First-principles data

When NiCoO2 [R-3m] is calculated with r²SCAN+U, the overpotential for water oxidation to O₂ is 0.59 V, the ΔG_O* − ΔG_OH* is 1.82 eV, the OH adsorption free energy is 1.43 eV and the absolute deviation of the OH* → O* reaction free energy from 1.6 eV is 0.22 eV.
We ran r2SCAN on HfTa2N4 [Cmcm] and found that its crystal density is 12.76 g/cm^3, its decomposition energy ΔEd (compound minus competing phases) is 59 meV per atom, its atomization energy per atom is 7.36 eV per atom and its DOS at the Fermi level is 0.36 per eV per atom.
We ran evGW0 from r²SCAN on BeMgO4Zn2 [I-42m, #121] and found that its minimum direct band gap (evGW0) is 5.18 eV.
We ran r2SCAN on S24Ti13 [P-1, #2] and found that its crystal density is 3.24 g/cm^3, its decomposition energy ΔEd (compound minus competing phases) is 0 meV per atom, its atomization energy per atom is 5.10 eV per atom and its DOS at the Fermi level is 0.40 per eV per atom.
We ran BEEF-vdW, on RPBE's structures on the (110) surface of Pt2GaGe [Pmc21] (slab: large) and found that its energy of adsorption Ead of oxygen at the BEEF-vdW level is 0.74 eV, its CO adsorption energy (BEEF-vdW) is -0.61 eV and its BEEF-vdW adsorption energy of O relative to that of CO is 1.35 eV.
We ran learned potential, on a structure that it relaxed and DFT didn't on the (010) surface of Ir3AuSn4 [Pmn21] (slab: large) and found that its MLIP adsorption energy of H (MLIP-relaxed structure, no DFT relaxation) is -0.24 eV, its MLIP adsorption energy of S (MLIP-relaxed structure, no DFT relaxation) is -0.21 eV and its E_ads(H) − E_ads(S) from an MLIP (MLIP-relaxed structure, no DFT relaxation) is -0.03 eV.
We ran r2SCAN on the (102) surface of Sc2ZrTaReOs3 [Pmm2] and found that its surface energy γ is 2.81 J m⁻².
We ran r2SCAN on Al2NdO6Sm [R32, #155] (remark: 4f moments left out) and found that its magnetic moment per atom is 0.00 Bohr magnetons per atom.
When MoO3 [Pnma, #62] is calculated with HSE06, the magnetic moment per atom is 0.00 Bohr magnetons per atom.
We ran r2SCAN on LaO6Sc4 [Cmcm, #63] and found that its elastic shear modulus is 94 GPa and its Young's modulus is 239 GPa.
When the (210) surface plane of CuHfSi [Pnma, #62] is calculated with r2SCAN, the surface energy γ is 1.83 J m⁻².
When the (0001) surface of Hf2Tl2C [P63/mmc] is calculated with r2SCAN (remark: on (0001), next to Tl), the r²SCAN barrier height Eb for dissociative chemisorption of gaseous H2 is 1.21 eV, the r2SCAN transition-state energy for H2 dissociation is 1.21 eV and the DFT-r2SCAN energy of side-by-side H2 dissociation products is 0.56 eV.
We ran r²SCAN+rVV10 on C4H [P-3m1] and found that its formation energy from the elements is 0.00 eV per atom.
When BaCo2Si2 [I4/mmm] is calculated with r2SCAN, the crystal density is 5.54 g/cm^3, the decomposition energy ΔEd (compound minus competing phases) is 24 meV per atom, the atomization energy per atom is 4.57 eV per atom and the DOS at the Fermi level is 0.29 per eV per atom.
When BeLi2Se4Si [I-4, #82] is calculated with r2SCAN, the hole self-trapping energy is 0.01 eV and the depth of the in-gap state of the self-trapped hole is 0.56 eV.
When AlAs [Pbca] is calculated with r²SCAN+rVV10, the K0 is 68 GPa. In the lab, AlAs (F-43m) shows a bulk modulus of 75.3 GPa.
We ran HSE06 on C13Si11 [P63cm, #185] and found that its formation energy from the elements is -0.13 eV per atom.
We ran r2SCAN on B2HNb5Se [I4/mcm, #140] and found that its magnetic moment per atom is 0.00 Bohr magnetons per atom.
When Ti6ZnSb [P-6m2] is calculated with r²SCAN+rVV10, the calculated Eg is 0.00 eV.
When Zn3As2O6 [Pbam] is calculated with r2SCAN, the magnetic moment per atom is 0.00 Bohr magnetons per atom.
When Be3CdTe4 [I-42m, #121] is calculated with r²SCAN+rVV10, the K0 is 56 GPa.
When cubic pyrochlore Ge2O7Y2 is calculated with r²SCAN+rVV10, the elastic shear modulus is 126 GPa and the Young's modulus is 318 GPa.
When As4O6 [Cmcm, #63] is calculated with DD-RSH-CAM with r²SCAN's spin-orbit coupling, the calculated Eg is 7.48 eV. Measurements on As4O6 (phase not stated) find a band gap of 4.0 eV (approximate value).
We ran RPBE on the (0001) surface plane of AuNi2Sn4 [R-3m, #166] and found that its RPBE adsorption energy of C is 3.72 eV.